Computed values

HSE predicts that MoSCl in F$\bar{4}$3m has a computed E$_{g}$ of 1.87 eV.